r²SCAN gives interstitial O next to a vacancy of Ca in CaSi2 in R-3m (in a hole beside the vacant site) (remark: not checked against measurements; probably only metastable against splitting into two defects) a formation energy relative to that of O's most stable site (extreme Ca-rich limit, where a native defect costs no energy) of 3.18 eV, a formation energy relative to that of O's most stable site (extreme Si-rich limit, where a native defect costs no energy) of 0.37 eV and a formation energy relative to that of O's most stable site (chemical potentials midway between their two extremes) of 1.78 eV.
GGA-PBEsol predicts that interstitial O in NiSi in Pnma (having pushed one Ni off its site) (remark: not checked against measurements) has a formation energy relative to that of O's most stable site (extreme Ni-rich limit, where a native defect costs no energy) of 0.25 eV, a formation energy relative to that of O's most stable site (extreme Si-rich limit, where a native defect costs no energy) of 2.01 eV and a formation energy relative to that of O's most stable site (chemical potentials midway between their two extremes) of 0.98 eV.
r²SCAN predicts that interstitial O next to a vacancy of Ti in Ti5Si3 in P63/mcm (vacancy on the 4d Ti site) (remark: not checked against measurements; a lower pair with a displaced host atom isn't counted; only metastable, as the same atoms are lower as a pair) has a formation energy relative to that of O's most stable site (extreme Ti-rich limit, where a native defect costs no energy) of 6.51 eV, a formation energy relative to that of O's most stable site (extreme Si-rich limit, where a native defect costs no energy) of 4.94 eV and a formation energy relative to that of O's most stable site (chemical potentials midway between their two extremes) of 5.73 eV.
RPBE gives an O interstitial next to a missing Al atom in titanium trialuminide (Al3Ti) in I4/mmm, No. 139 (vacancy on the 4d Al site, in a hole beside the vacant site, D022 structure) (remark: not checked against measurements) a formation energy relative to that of O's most stable site (extreme Al-rich limit, where a native defect costs no energy) of 2.17 eV, a formation energy relative to that of O's most stable site (extreme Ti-rich limit, where a native defect costs no energy) of 1.03 eV and a formation energy relative to that of O's most stable site (chemical potentials midway between their two extremes) of 1.33 eV.
RPBE gives an O interstitial next to a missing Al atom in Al6Re in Cmcm, No. 63 (Al vacancy at Wyckoff 8e) (remark: not checked against measurements; probably only metastable against splitting into two defects) a formation energy relative to that of O's most stable site (extreme Al-rich limit, where a native defect costs no energy) of 2.22 eV, a formation energy relative to that of O's most stable site (extreme Re-rich limit, where a native defect costs no energy) of 1.80 eV and a formation energy relative to that of O's most stable site (chemical potentials midway between their two extremes) of 2.01 eV.